{"compound": "orthorhombic ordered Sn0.5Ge0.5O2", "space_group": "Cmmm, No. 65", "method": "DFT-HSE06", "magnetic moment [μB per atom]": 0.0}
{"compound": "NdInO3", "space_group": "Pnma", "method": "DFT-r2SCAN", "remark": "4f moments left out", "magnetic moment [μB per atom]": 0.0}